r2SCAN predicts that rhombohedral Hf2Pt3Au3 (R32, no. 155) has an incompressibility of 200 GPa.
HSE06 gives tetragonal K2CoBr5 (I4mm, no. 107) a maximum absolute local magnetic moment on Co (atomic-sphere integration) of 2.28 Bohr magnetons.
HSE06 predicts that monoclinic BaZrV2O8 (C2/m, no. 12) has a theoretical direct band gap of 4.62 eV and a theoretical fundamental gap including spin–orbit effects of 4.55 eV.
r2SCAN predicts that trigonal Ba3YIr2O9 (P-3m1, no. 164) has a Bader partial charge averaged over Ba sites of 1.59 e, a Bader partial charge averaged over Y sites of 2.18 e, a Bader partial charge averaged over Ir sites of 1.90 e and a Bader partial charge averaged over O sites of -1.19 e.
HSE06 predicts that monoclinic CrPaCl6 (C2/m, no. 12) has a theoretical direct band gap of 2.81 eV.
r2SCAN+rVV10 gives triclinic C18H28N4O2S2Si (P-1, no. 2) an electron occupation of the 2p subshell per nitrogen atom of 3.8, an occupied N 2p band centre relative to the VBM of -4.41 eV, an electron occupation of the 1s subshell per hydrogen atom of 0.7, an occupied H 1s band centre relative to the VBM of -4.82 eV, an electron occupation of the 3p subshell per silicon atom of 1.3 and an occupied Si 3p band centre relative to the VBM of -7.46 eV.
r2SCAN+rVV10 shifted to the HSE06 gap gives monoclinic C10H7N3O5Zn (Cc, no. 9) an absorption threshold for vertical transitions at α = 1 μm⁻¹ of 4.68 eV, a theoretical optical absorption onset relative to Eg of 0.03 eV, an absorption threshold for vertical transitions at α = 10 μm⁻¹ of 4.72 eV, a direct optical absorption coefficient α at λ = 589 nm of 0.00 per μm and an ideal solar cell efficiency for a 0.5 μm thick absorber with direct absorption only of 0.0 %.
r2SCAN+rVV10 predicts that LiTl2PaTe4 (P2/m) has a me* of 5.90 m0.
r2SCAN+rVV10 gives trigonal Cs3NaCu2Cl6 (P-3m1, no. 164) an E_form of -1.66 eV/atom.
r2SCAN predicts that KLa9Si6O26 (P3) has an average volume of potassium atoms by Bader partitioning of 16.8 Å3, an average volume of lanthanum atoms by Bader partitioning of 18.4 Å3, an average volume of silicon atoms by Bader partitioning of 2.8 Å3 and an average volume of oxygen atoms by Bader partitioning of 15.2 Å3.
HSE06 gives triclinic KNa2MnBr6 (P1, no. 1) a maximum absolute local magnetic moment on Mn (atomic-sphere integration) of 4.00 Bohr magnetons.
r2SCAN gives monoclinic silver titanyl phosphate (AgTiO(PO4)) (C2/c, no. 15) an E_form of -2.36 eV/atom.
r2SCAN gives AlH7B2P2O13 (C2/c) an E_form of -1.98 eV/atom.
r2SCAN predicts that orthorhombic Y2Fe5Al5 (Pmmm, no. 47) has an elastic tensor component C11 of 228 GPa, an elastic tensor component C12 of 51.2 GPa, an elastic tensor component C13 of 45.3 GPa, an elastic tensor component C22 of 201 GPa, an elastic tensor component C23 of 55.3 GPa and an elastic tensor component C33 of 184 GPa.
r2SCAN shifted to the HSE06 gap gives orthorhombic CmSb3O9 (Cmcm, no. 63) an a-axis refractive index at 589 nm of 1.93, a refractive index along the b axis at 589 nm of 1.99 and a refractive index for 589 nm light polarised parallel to the c-axis of 2.02.
r2SCAN gives orthorhombic IrPSe (Pca21, no. 29) an elastic tensor component C44 of 98.9 GPa, an elastic tensor component C55 of 103 GPa and an elastic tensor component C66 of 101 GPa.
r2SCAN+rVV10 gives monoclinic La4CSe2S (P2/m, no. 10) a shear modulus of 45.8 GPa, an E of 116 GPa, a Poisson's coefficient ν of 0.27, a crystal density of 6.12 g/cm3, a bulk modulus of 82.6 GPa and a universal anisotropy of 1.1.
r2SCAN predicts that triclinic HfZr3O8 (P-1, no. 2) has a bulk modulus of 180 GPa.
r2SCAN gives PtAu6In (Amm2) a volume per atom of 17.6 Å³/atom.
r2SCAN gives CaLaAgSn (F-43m) an electron occupation of the 5d subshell per lanthanum atom of 2.4, an occupied La 5d band centre relative to EF of -2.33 eV, an electron occupation of the 4f subshell per lanthanum atom of 0.2, an occupied La 4f band centre relative to EF of -1.45 eV, an electron occupation of the 4d subshell per silver atom of 9.8 and an occupied Ag 4d band centre relative to EF of -5.09 eV.
r2SCAN predicts that NaNpS2 (I41/amd) has a saturation magnetisation μ_0M_s of 0.49 T.
r2SCAN+rVV10 shifted to the HSE06 gap predicts that WMoSeS3 (P-6m2) has a long-wavelength refractive index of 3.45, a high-frequency relative permittivity of 11.9, a n at 589 nm of 4.41, a birefringence Δn at long wavelengths of 0.757, a refractive-index anisotropy at 589 nm of 1.749 and an absorption threshold for vertical transitions at α = 1 μm⁻¹ of 1.99 eV.
r2SCAN predicts that hexagonal Yb5Si3 (P63/mcm, no. 193) has an electron occupation of the 5d subshell per ytterbium atom of 1.7, an occupied Yb 5d band centre relative to EF of -2.53 eV, an electron occupation of the 4f subshell per ytterbium atom of 13.6, an occupied Yb 4f band centre relative to EF of -0.67 eV, an electron occupation of the 3p subshell per silicon atom of 3.0 and an occupied Si 3p band centre relative to EF of -1.61 eV.
r2SCAN+rVV10 predicts that Sr2Pd2Bi (C2/c) has an average volume of strontium atoms by Bader partitioning of 19.6 Å3, an average volume of palladium atoms by Bader partitioning of 26.9 Å3 and an average volume of bismuth atoms by Bader partitioning of 35.1 Å3.